First-principles data

Sn2SbSF5 (Pm) by r²SCAN with independent particles and HSE06's gap => ε$_∞$ (IPA) 3.98, reciprocal dispersive power 11.3, difference in optical absorption threshold between polarizations 0.67 eV, photovoltaic efficiency limit for an absorber thickness of 500 nm 6.1 %, linear absorption coefficient at a wavelength of 589 nm 0.00 per μm
CsBrCl4 (I4/mcm) by r²SCAN+rVV10 with independent particles and HSE06's gap => ε$_∞$ (IPA) 3.85, reciprocal dispersive power 10.9, difference in optical absorption threshold between polarizations 0.00 eV, linear absorption coefficient at a wavelength of 589 nm 0.00 per μm
strontium niobium nitride (Sr$_2$NbN$_3$) (Cmc2$_1$) by r²SCAN with independent particles and HSE06's gap => ε$_∞$ (IPA) 5.21, reciprocal dispersive power 15.1, difference in optical absorption threshold between polarizations 0.13 eV, photovoltaic efficiency limit for an absorber thickness of 500 nm 0.7 %, linear absorption coefficient at a wavelength of 589 nm 0.00 per μm
BaInSnH (P3m1) by r²SCAN with independent particles and G0W0's gap => ε$_∞$ (IPA) 14.27
potassium gold telluride (KAuTe$_2$) (P4/mbm), gap: HSE06, wavelength: 589, thickness: 500 by r²SCAN+rVV10 with independent particles and HSE06's gap => ε$_∞$ (IPA) 9.89
rubidium tin fluoride (RbSn$_2$F$_5$) (Imm2), gap: G0W0, wavelength: 240, thickness: 500 by r²SCAN+rVV10 with independent particles and G0W0's gap => ε$_∞$ (IPA) 2.92
SnSbSe$_2$Cl (R3m) by r²SCAN+rVV10 with independent particles and HSE06's gap => ε$_∞$ (IPA) 14.46, difference in optical absorption threshold between polarizations 0.00 eV, linear absorption coefficient at a wavelength of 589 nm 28.24 per μm
RbInZrBr6 (R3) by r²SCAN+rVV10 with independent particles and HSE06's gap => ε$_∞$ (IPA) 4.28, reciprocal dispersive power 12.0, difference in optical absorption threshold between polarizations 0.01 eV, photovoltaic efficiency limit for an absorber thickness of 500 nm 1.6 %, linear absorption coefficient at a wavelength of 589 nm 0.00 per μm
KCuS (Pnma) by r²SCAN+rVV10 with independent particles and HSE06's gap => ε$_∞$ (IPA) 3.78, reciprocal dispersive power 8.3, difference in optical absorption threshold between polarizations 0.77 eV, photovoltaic efficiency limit for an absorber thickness of 500 nm 4.8 %, linear absorption coefficient at a wavelength of 589 nm 0.00 per μm
InZnAsTe (Pmn2$_1$) by r²SCAN+rVV10 with independent particles and HSE06's gap => ε$_∞$ (IPA) 9.30, difference in optical absorption threshold between polarizations 0.04 eV, photovoltaic efficiency limit for an absorber thickness of 100 nm 19.4 %, linear absorption coefficient at a wavelength of 589 nm 6.06 per μm
SiBr2 (Pnma), gap: HSE06, wavelength: 282, thickness: 500 by r²SCAN with independent particles and HSE06's gap => ε$_∞$ (IPA) 3.85
Cd4N2Te (R3) by r²SCAN with independent particles and r²SCAN's gap => ε$_∞$ (IPA) 6.88, difference in optical absorption threshold between polarizations 0.59 eV
indium tin fluoride (InSn$_2$F$_5$) (P$\bar{1}$) by r²SCAN with independent particles and HSE06's gap => ε$_∞$ (IPA) 3.57, reciprocal dispersive power 12.6, difference in optical absorption threshold between polarizations 0.26 eV, linear absorption coefficient at a wavelength of 589 nm 0.00 per μm
AgSrTeF (P4/nmm) by r²SCAN+rVV10 with independent particles and HSE06's gap => ε$_∞$ (IPA) 6.05, difference in optical absorption threshold between polarizations 1.10 eV, photovoltaic efficiency limit for an absorber thickness of 500 nm 14.8 %, linear absorption coefficient at a wavelength of 589 nm 0.00 per μm
sodium indium selenide (NaInSe$_2$) (R$\bar{3}$m) by r²SCAN+rVV10 with independent particles and HSE06's gap => ε$_∞$ (IPA) 6.64, difference in optical absorption threshold between polarizations 0.16 eV, photovoltaic efficiency limit for an absorber thickness of 500 nm 10.4 %, linear absorption coefficient at a wavelength of 589 nm 0.00 per μm
γ-SnF$_2$ by r²SCAN+rVV10 with independent particles and HSE06's gap => ε$_∞$ (IPA) 3.41, reciprocal dispersive power 20.7, difference in optical absorption threshold between polarizations 0.00 eV, linear absorption coefficient at a wavelength of 589 nm 0.00 per μm
SnAs$_2$Te$_3$I$_2$ (R$\bar{3}$m) by r²SCAN+rVV10 with independent particles and HSE06's gap => ε$_∞$ (IPA) 24.26, difference in optical absorption threshold between polarizations 0.12 eV, linear absorption coefficient at a wavelength of 589 nm 75.68 per μm
As$_8$O$_{11}$ (P1) by r²SCAN with independent particles and G0W0's gap => ε$_∞$ (IPA) 3.54, reciprocal dispersive power 26.7, difference in optical absorption threshold between polarizations 0.37 eV, linear absorption coefficient at a wavelength of 230 nm 12.73 per μm
cubic antiperovskite Ca$_3$SbN by an independent-particle absorption spectrum (r²SCAN, shifted to HSE06's gap) => ε$_∞$ (IPA) 8.11, difference in optical absorption threshold between polarizations 0.00 eV, calculated blueshift of the optical absorption onset from the electronic band gap 0.02 eV
NbOBr2 (C2), gap: HSE06, wavelength: 589, thickness: 500 by r²SCAN with independent particles and HSE06's gap => ε$_∞$ (IPA) 5.69
lithium titanium phosphide (Li$_5$TiP$_3$) (Imm2) by an independent-particle absorption spectrum (r²SCAN+rVV10, shifted to HSE06's gap) => ε$_∞$ (IPA) 7.61, zero-frequency birefringence at the independent-particle level 0.204, n(0) (IPA) 2.76, difference in optical absorption threshold between polarizations 0.13 eV, calculated blueshift of the optical absorption onset from the electronic band gap 0.48 eV
CsZnPSe4 (I222) by r²SCAN+rVV10 with independent particles and HSE06's gap => ε$_∞$ (IPA) 4.52, reciprocal dispersive power 14.1, difference in optical absorption threshold between polarizations 0.15 eV, photovoltaic efficiency limit for an absorber thickness of 500 nm 3.1 %, linear absorption coefficient at a wavelength of 589 nm 0.00 per μm
indium gallium chloride (InGaCl$_4$) (Pnna) by r²SCAN+rVV10 with independent particles and HSE06's gap => ε$_∞$ (IPA) 3.51, reciprocal dispersive power 22.7, difference in optical absorption threshold between polarizations 0.27 eV, linear absorption coefficient at a wavelength of 589 nm 0.00 per μm
calcium tin sulfide (CaSnS$_2$) (I4$_1$/amd), gap: own, wavelength: 589, thickness: 500 by r²SCAN with independent particles and r²SCAN+rVV10's gap => ε$_∞$ (IPA) 13.38
RbInI2 (P4/mmm) by r²SCAN+rVV10 with independent particles and r²SCAN+rVV10's gap => ε$_∞$ (IPA) 5.23, difference in optical absorption threshold between polarizations 0.42 eV
AgSiF5 (I-4) by an independent-particle absorption spectrum (r²SCAN+rVV10, shifted to HSE06's gap) => ε$_∞$ (IPA) 2.16, reciprocal dispersive power 85.9, difference in optical absorption threshold between polarizations 0.68 eV, calculated blueshift of the optical absorption onset from the electronic band gap 0.97 eV
Sr8Al12O21Te2 (Cm) by r²SCAN with independent particles and HSE06's gap => ε$_∞$ (IPA) 3.28, reciprocal dispersive power 15.8, difference in optical absorption threshold between polarizations 0.32 eV, linear absorption coefficient at a wavelength of 589 nm 0.00 per μm
SbPTe3 (R3m) by r²SCAN+rVV10 with independent particles and HSE06's gap => ε$_∞$ (IPA) 52.24, difference in optical absorption threshold between polarizations 0.03 eV, linear absorption coefficient at a wavelength of 589 nm 128.39 per μm
sodium calcium tantalum sulfide (NaCaTaS$_4$) (Pnma) by r²SCAN+rVV10 with independent particles and HSE06's gap => ε$_∞$ (IPA) 4.62, reciprocal dispersive power 13.1, difference in optical absorption threshold between polarizations 0.09 eV, linear absorption coefficient at a wavelength of 589 nm 0.00 per μm
potassium oxide (K$_2$O) (P4$_2$/mnm) by r²SCAN with independent particles and HSE06's gap => ε$_∞$ (IPA) 2.89, difference in optical absorption threshold between polarizations 0.27 eV, photovoltaic efficiency limit for an absorber thickness of 500 nm 19.1 %, linear absorption coefficient at a wavelength of 589 nm 2.51 per μm
CsGeI$_3$ (Pmn2$_1$) by r²SCAN+rVV10 with independent particles and r²SCAN+rVV10's gap => ε$_∞$ (IPA) 7.34, difference in optical absorption threshold between polarizations 0.22 eV
GeS$_2$ (Ibam) by r²SCAN+rVV10 with independent particles and HSE06's gap => ε$_∞$ (IPA) 4.82, reciprocal dispersive power 19.6, difference in optical absorption threshold between polarizations 0.14 eV, photovoltaic efficiency limit for an absorber thickness of 500 nm 0.6 %, linear absorption coefficient at a wavelength of 589 nm 0.00 per μm